Within r2SCAN meta-GGA, an O atom (neighbours Zn at 1.93 Å (which has 3 O), Zn at 1.97 Å (4 O), Zn at 2.01 Å (4 O), Zn at 2.02 Å (4 O); 2.79 Å from the defect) at an O vacancy (charge 0; the missing O was bonded to 5 Zn; nearest metals Zn at 1.9 Å, Zn at 2.0 Å, Zn at 2.1 Å, Zn at 2.4 Å and Zn at 2.6 Å) in a-GaZnO (Ga:Zn = 1:5) (remark: such values missed their lab check; a learned potential made the glass) is found to have an oxygen-17 quadrupolar coupling C_Q of -3.35 MHz and a η (EFG) of 0.74.

Within HSE06 ΔSCF on r²SCAN+rVV10 geometries, a P atom (bonded to 3 H, and to Zr of the surface) of intact adsorbed PH3 on hydroxylated monoclinic ZrO2(-111) surface (4.5 bridging OH/nm²) (at a coverage of 0.75/nm²) (remark: its lab check passed, but had no case like this) is found to have a P 2p3/2 binding energy (referenced to the vacuum level of the adsorbate-free surface, calibrated to one measured line) of 136.24 eV.